With DFT (PBEsol), we obtain for Li(Ge) (site 2 of 3) in trigonal SnGeSe2 (space group P3m1, no. 156) (1 out of 9) a substitutional energy of -1.54 eV.
With MACE-MPA-0 (machine-learned potential), we obtain for Ru3Co2Rh3 (space group Pmm2) a bulk modulus of 264 GPa.
Calculations on a neutral Y-on-Sc antisite (site 2 of 2) in Y2Sc4InN7 (space group C2/m) (42-atom cell, from the pure elements) with TM (remark: doubtful: it includes the strain energy of another functional's geometry) yield an E_f of 0.46 eV.
Calculations on SrCaMg2Ag4 (space group Pmm2) with r2SCAN meta-GGA yield a mean Mg–neighbor distance (6 nearest neighbors) of 2.817 Å.
Calculations on the (010) surface of Cs2AgCl7 (space group I4/mmm) (7.6 Å film) with HSE06 hybrid DFT yield an electron affinity of 5.72 eV.
With DFT (PBEsol), we obtain for orthorhombic Ru4Al5Ge (space group Cmmm, no. 65) a formation enthalpy of -0.59 eV per atom.
With SCAN+rVV10, we obtain for a (10-10)-oriented trigonal La3BiSe2 surface (space group P-3m1, no. 164) (15.2 Å thick film) a work function Φ of 3.04 eV.
With HSE06 hybrid DFT, we obtain for the (100) surface of Nb5V (space group C2/m) (4.8 Å film) a work function Φ of 3.62 eV.
With r²SCAN+SOC, we obtain for neutral Ga(Pd) in hexagonal MgPdGa (space group P-6m2, no. 187) (periodic cell with 36 atoms) an electronic DOS in a window of about ±0.4 eV centered on the Fermi energy of 0.312 states/eV per atom.
Calculations on monoclinic Co3NiSe8 (space group C2/m, no. 12) with PBEsol+DMFT yield a largest screened d-shell local moment in the paramagnetic phase of 0.106 μ_B, a max. instantaneous d moment of 1.360 μ_B and a quasiparticle mass renormalisation of 1.129.
Calculations on neutral V(O) (next to 1 Cd, 1 Mg and 2 Sn) in orthorhombic Mg3CdSn2O8 (space group Imm2, no. 44) (periodic cell with 28 atoms) with HSE06 hybrid DFT yield a theoretical largest gap near EF of 2.137 eV and a theoretical gap between the highest occupied and lowest unoccupied levels of 2.137 eV.
Calculations on Ga substituting for Sn in TaSn2S4Se2 (space group P-3m1) (1 in 8) with r²SCAN+rVV10 yield a substitutional energy of 0.19 eV.